DFT results

With LAK on r2SCAN geometries, we obtain for an H atom (of a hydroxyl; nearest O at 0.975 and 1.81 Å; its O has In at 2.11 Å (which has 6 O), In at 2.14 Å (6 O), In at 2.35 Å (6 O)) at interstitial H (charge -1; as a hydroxyl; nearest metals In at 2.4 Å, In at 2.5 Å, In at 2.5 Å, In at 2.6 Å and Ga at 3.0 Å) in amorphous In-Ga mixed oxide with a molar In-to-Ga ratio of 2:1 (remark: such values missed their lab check, which had only other elements; a learned potential made the glass; metals trap two of the electrons, and in HSE06 such forms are almost never as stable as charge +1; includes a lasting rearrangement of the glass) a ²H quadrupole coupling C_Q (eQV_zz/h) of 0.258 MHz and a quadrupole asymmetry parameter η of 0.05. Calculations on Si on Ga's site next to a vacancy of Ga in zinc-blende GaP in F-43m (charge +1, spin 3/2, about Cs symmetry, nucleus: P with 1 Si at 2.26 Å and 2 Ga at 2.40 Å, 3.87 Å from the atom with the most spin) with r2SCAN on HSE06 geometries (remark: the ground state is unsure) yield a local spin population from Voronoi analysis of 0.264 electrons. Calculations on an O atom (bonded to 2 In and 1 Ga at 1.84 to 2.15 Å) in amorphous mixed oxide of indium, gallium and zinc in the atomic proportions 2:1:2 (pristine, quenched model 5) with LAK on r2SCAN geometries (remark: such values missed their lab check; a learned potential made the glass) yield a ¹⁷O C_Q of 5.65 MHz. Calculations on the abstraction In(CH$_3$)$_3$(g) + O(g) → In(CH$_2$)(CH$_3$)$_2$(g) + OH(g) with transition-state theory with Eckart tunneling on PBE0-D3(BJ)//ωB97X-D3(BJ) (remark: in ωB97M-V at 300 °C it's limited by collisions, so only an upper bound; overstated, as the saddle lies below the reactants; the pair may be trapped as a complex) yield a log₁₀ of the rate coefficient in cm³ molecule⁻¹ s⁻¹ at 100 °C in the high-pressure limit of -9.2, a log₁₀ of the rate coefficient in cm³ molecule⁻¹ s⁻¹ at 200 °C in the high-pressure limit of -9.2, a log₁₀ of the rate coefficient in cm³ molecule⁻¹ s⁻¹ at 300 °C in the high-pressure limit of -9.1 and a log₁₀ of the rate coefficient in cm³ molecule⁻¹ s⁻¹ at 400 °C in the high-pressure limit of -9.1. Calculations on [Ni(H$_2$PO$_4$)$_3$(H$_2$O)$_3$]⁻ dissolved in water (octahedral, triplet, ligand bound by 3 phosphoryl O, protonated at phosphoryl O ×6; ligand, in any protonation state: phosphate) with ωB97M-V/SMD//B3LYP-D4 with no outer waters yield a minimum WBI(Ni–O_phosphoryl, ligand) of 0.17, a max Ni–O(phosphoryl, ligand) WBI of 0.18, a lowest Ni–OH2 Wiberg bond index of 0.15 and a largest Ni–water Wiberg bond order of 0.16. Calculations on a Ta atom (bonded to 5 N, and to O of the surface) of intact adsorbed Ta(NMe2)5 on a-HfO$_2$ (6.7 OH/nm²) (coverage 0.84 × 10¹⁴ cm⁻²) with r2SCAN ΔSCF on r2SCAN+rVV10 geometries (remark: not checked against measurements; one small patch, and a learned potential made the glass; a bond of the surface opens; less sure for a transition metal in a compound) yield a ΔE$_B$(Ta 4f7/2) relative to Ta bonded to 5 N in gas-phase PDMAT of 0.02 eV, an initial-state part of the Ta 4f7/2 shift (relative to Ta bonded to 5 N in gaseous Ta(NMe2)5) of 0.86 eV and a final-state (screening) part of the Ta 4f7/2 shift (relative to Ta bonded to 5 N in gaseous Ta(NMe2)5) of -0.84 eV. Calculations on randomly placed S atoms on Rh sites in Rh in Fm-3m (concentration of 5.8 per 100 host sites) with PBEsol (remark: many defects may have changed form on relaxing) yield a shortest S–S distance of 3.08 Å, a smallest separation between any sulfur atom and its nearest rhodium neighbour of 2.26 Å and a shortest Rh–Rh distance of 2.55 Å. With PBE0-D4//rev-vdW-DF2, we obtain for solid Co(C17H23)2 (C17H23 has SMILES CC(C)(C)c1c[c-](C(C)(C)C)c2ccccc12) (crystal of discrete molecules packed in P21/c, 4 f.u. in the primitive cell) (remark: the same calculation in rev-vdW-DF2 missed its lab check on differences between like compounds) a sublimation energy excluding zero-point and thermal contributions of 131.6 kJ/mol, an enthalpy of sublimation at 298 K, estimated as the static sublimation energy minus 2RT of 126.6 kJ/mol and a change in D4 dispersion energy on sublimation (static, gas minus crystal) of 158.6 kJ/mol. Calculations on a recoiling Al atom in AlSb in F-43m (4-fold coordinated by Sb, 144 atoms in the cell, 0 K, knock-on direction ≈3° from [-1-1-1] and 68° from an outward bond vector, Sb atom 4.6 Å ahead and 2.3 Å off that line, one run with recoil energy 24.8 eV) with r2SCAN molecular dynamics yield a recoil atom kinetic energy after 406.33 fs of 0.01 eV, a recoil atom kinetic energy after 606.57 fs of 0.25 eV, a recoil atom kinetic energy after 912.96 fs of 0.18 eV and a recoil atom kinetic energy after 1365.85 fs of 0.08 eV. With r2SCAN+rVV10, we obtain for the reaction Si-H + HCl → Si-Cl + H2 of one molecule with one Si-H bond in Si-rich hydrogenated amorphous silicon nitride (a-SiN:H, 13 at.% H, Si$_{52}$N$_{56}$H$_{16}$ supercell) (at one 1.5 Å bond picked for a low transition state and for a low product, with the attacked Si bonded to 1 H, 2 N and 1 Si, and the leaving H to 1 Si, in the product) (remark: the glass is a bond-switching model) a Bader atomic charge Q of the attacked silicon centre of 2.13 e and a Bader charge on the Cl atom of the molecule of -0.78 e. With PBEsol, we obtain for a La-for-In substitution (LaIn) in zinc-blende InAs (neutral charge state) (remark: from a small supercell, whose images affect the defect strongly; the host's gap nearly or wholly closes in this functional) a La–As bond-stretching stiffness for each of the 4 As atoms closest to La of 5.6 eV/Å². Calculations on an O vacancy near the interface of amorphous SiO2 on monolayer MoS2 (3.5 Å into the amorphous SiO2 from interface 2, at a site bonded to 2 Si) with HSE06+D3(BJ) (remark: one site in one model; includes a wider rearrangement of the stack; not converged with the cell's size; this method missed its lab check) yield a +2/0 transition energy above the valence-band top of single-layer MoS$_2$ of 0.36 eV, a (+2/0) charge transition level relative to the monolayer MoS$_2$ CBM, measured downward of 1.76 eV, a (+2/0) charge transition level above the VBM of amorphous SiO$_2$ of 3.12 eV and a trap depth below the conduction band of amorphous SiO$_2$, +2/0 transition of 4.36 eV. With r²SCAN, we obtain for Ru in Fm-3m ((100) biaxial tension, equal in-plane strains, zero out-of-plane normal stress) (remark: run without spin, though a magnetic state lies lower at the highest stress) a volume strain ε$_V$ at 0.8% in-plane biaxial strain of 0.8 %, a volume strain ε$_V$ at 2% in-plane biaxial strain of 2.1 % and a volume strain ε$_V$ at 4% in-plane biaxial strain of 4.3 %. With r2SCAN + T-matrix, we obtain for a substitutional Pd atom (PdC) in C in Fd-3m (charge state +1, 1 unpaired electron) (remark: not checked against measurements; leaves out scattering by the defect's spin or reorientation; rough, as its spin state depends on the k-points) a ν$_{res}$, lowest resonant scattering frequency of phonons, sharp or broad, from phase shifts of 4.5 THz. Calculations on a surface Zn atom (bonded to 3 O, and to O of the adsorbate; level with the adsorbate-free surface's top heavy atom; one of 4 alike) beside the adsorbed product of the step Ti(OiPr)4 → Ti(OiPr)3* + OiPr* on bare wurtzite ZnO(10-10) (coverage 0.75 per nm²) with HSE06 ΔSCF on r2SCAN+rVV10 geometries (remark: its lab check passed, but had no case like this; its calibration, in a metal, may not carry over; the product may have lower forms) yield a Zn 2p3/2 binding energy (referenced to the vacuum level of the adsorbate-free surface, calibrated to one measured line) of 1026.34 eV. With r²SCAN, we obtain for Y on Nb's site in ferroelectric LiNbO3 in R3c a nearest-neighbour Y–O distance, charge state 0 of 2.14 Å and an off-centre displacement of the Y atom at charge 0 of 0.03 Å.